{"formula": "Ba2MoN3", "sg": "P-1", "xc": "r2SCAN", "electron effective mass for density of states calculations [m_e]": 1.2, "effective density of states for electrons at room temperature [cm⁻³]": 3.4e+19, "energy difference between the first and second conduction bands [eV]": 0.53, "effective mass (holes) [m_e]": 4.7, "density of states effective mass of holes [m_e]": 6.4, "N_v at room temperature [cm⁻³]": 4e+20}
{"formula": "C3H4N6O4", "sg": "Pna21", "xc": "r2SCAN+rVV10", "electron effective mass for density of states calculations [m_e]": 12, "effective density of states for electrons at room temperature [cm⁻³]": 1.1e+21, "energy difference between the first and second conduction bands [eV]": 0.00, "effective mass (holes) [m_e]": 4.7, "density of states effective mass of holes [m_e]": 4.2, "N_v at room temperature [cm⁻³]": 2.2e+20}
{"formula": "TaGaCdO5", "sg": "C2/c", "xc": "r2SCAN", "electron effective mass for density of states calculations [m_e]": 0.43, "effective density of states for electrons at room temperature [cm⁻³]": 7e+18, "energy difference between the first and second conduction bands [eV]": 1.04, "effective mass (holes) [m_e]": 2.8, "density of states effective mass of holes [m_e]": 5.4, "N_v at room temperature [cm⁻³]": 3.2e+20}
{"formula": "K2Co3F8", "sg": "C2/m", "xc": "r2SCAN+U", "electron effective mass for density of states calculations [m_e]": 34, "effective density of states for electrons at room temperature [cm⁻³]": 5.1e+21, "gap to the next-higher conduction band in the same spin channel [eV]": 0.00, "E_CBM(opposite spin) − E_CBM [eV]": 0.28, "effective mass (holes) [m_e]": 23, "density of states effective mass of holes [m_e]": 9.5}
{"formula": "YCeBr3", "sg": "C2/m", "xc": "r2SCAN+rVV10", "electron effective mass for density of states calculations [m_e]": 17, "effective density of states for electrons at room temperature [cm⁻³]": 1.7e+21, "gap to the next-higher conduction band in the same spin channel [eV]": 0.00, "effective mass (holes) [m_e]": 3.2, "density of states effective mass of holes [m_e]": 5.6, "N_v at room temperature [cm⁻³]": 3.3e+20}
{"formula": "In2VF4", "sg": "I4/mmm", "xc": "r2SCAN+U", "electron effective mass for density of states calculations [m_e]": 1.1, "effective density of states for electrons at room temperature [cm⁻³]": 3.1e+19, "gap to the next-higher conduction band in the same spin channel [eV]": 0.04, "density of states effective mass of holes [m_e]": 35, "N_v at room temperature [cm⁻³]": 5.2e+21, "VB1–VB2 splitting in the spin channel of the VBM [eV]": 0.00}
{"formula": "NdAlO3", "sg": "R-3c", "xc": "r2SCAN", "electron effective mass for density of states calculations [m_e]": 1.6, "effective density of states for electrons at room temperature [cm⁻³]": 4.9e+19, "energy difference between the first and second conduction bands [eV]": 0.00, "effective mass (holes) [m_e]": 1.9, "density of states effective mass of holes [m_e]": 5.5, "N_v at room temperature [cm⁻³]": 3.3e+20}
{"formula": "Al2Sr5As6", "sg": "Pbam", "xc": "r2SCAN+rVV10", "electron effective mass for density of states calculations [m_e]": 0.64, "effective density of states for electrons at room temperature [cm⁻³]": 1.3e+19, "energy difference between the first and second conduction bands [eV]": 0.00, "effective mass (holes) [m_e]": 0.59, "density of states effective mass of holes [m_e]": 2.1, "N_v at room temperature [cm⁻³]": 7.4e+19}
{"formula": "IrAc2O6", "sg": "P21/c", "xc": "r2SCAN", "electron effective mass for density of states calculations [m_e]": 3.0, "effective density of states for electrons at room temperature [cm⁻³]": 1.3e+20, "gap to the next-higher conduction band in the same spin channel [eV]": 0.10, "effective mass (holes) [m_e]": 7.9, "density of states effective mass of holes [m_e]": 12, "N_v at room temperature [cm⁻³]": 1e+21}
{"formula": "dicopper trioxide", "sg": "Fdd2", "xc": "r2SCAN", "electron effective mass for density of states calculations [m_e]": 3.2, "effective density of states for electrons at room temperature [cm⁻³]": 1.4e+20, "energy difference between the first and second conduction bands [eV]": 0.49, "effective mass (holes) [m_e]": 9.1, "density of states effective mass of holes [m_e]": 23, "N_v at room temperature [cm⁻³]": 2.7e+21}
{"formula": "beryllium selenide", "sg": "P-3m1", "xc": "r2SCAN+rVV10", "electron effective mass for density of states calculations [m_e]": 1.8, "effective density of states for electrons at room temperature [cm⁻³]": 5.8e+19, "energy difference between the first and second conduction bands [eV]": 1.28, "effective mass (holes) [m_e]": 0.90, "density of states effective mass of holes [m_e]": 1.9, "N_v at room temperature [cm⁻³]": 6.7e+19}
{"formula": "IrLi8O6", "sg": "R-3", "xc": "r2SCAN", "electron effective mass for density of states calculations [m_e]": 5.6, "effective density of states for electrons at room temperature [cm⁻³]": 3.3e+20, "gap to the next-higher conduction band in the same spin channel [eV]": 2.74, "effective mass (holes) [m_e]": 10, "density of states effective mass of holes [m_e]": 16, "N_v at room temperature [cm⁻³]": 1.6e+21}
{"formula": "Ho3TbLi4Te8", "sg": "R-3m", "xc": "r2SCAN+rVV10", "electron effective mass for density of states calculations [m_e]": 1.0, "effective density of states for electrons at room temperature [cm⁻³]": 2.6e+19, "energy difference between the first and second conduction bands [eV]": 0.00, "effective mass (holes) [m_e]": 0.57, "density of states effective mass of holes [m_e]": 1.7, "N_v at room temperature [cm⁻³]": 5.7e+19}
{"formula": "MnNaRb2O4", "sg": "P21/m", "xc": "r2SCAN+U", "electron effective mass for density of states calculations [m_e]": 8.3, "effective density of states for electrons at room temperature [cm⁻³]": 6e+20, "gap to the next-higher conduction band in the same spin channel [eV]": 0.00, "E_CBM(opposite spin) − E_CBM [eV]": 0.77, "effective mass (holes) [m_e]": 9.5, "density of states effective mass of holes [m_e]": 6.7}
{"formula": "K2CeHo2S6", "sg": "C2/m", "xc": "r2SCAN+rVV10", "electron effective mass for density of states calculations [m_e]": 36, "effective density of states for electrons at room temperature [cm⁻³]": 5.4e+21, "energy difference between the first and second conduction bands [eV]": 0.15, "effective mass (holes) [m_e]": 1.9, "density of states effective mass of holes [m_e]": 4.8, "N_v at room temperature [cm⁻³]": 2.6e+20}
{"formula": "BeBrCl", "sg": "Ima2", "xc": "r2SCAN+rVV10", "electron effective mass for density of states calculations [m_e]": 0.57, "effective density of states for electrons at room temperature [cm⁻³]": 1.1e+19, "energy difference between the first and second conduction bands [eV]": 0.16, "effective mass (holes) [m_e]": 6.2, "density of states effective mass of holes [m_e]": 7.8, "N_v at room temperature [cm⁻³]": 5.4e+20}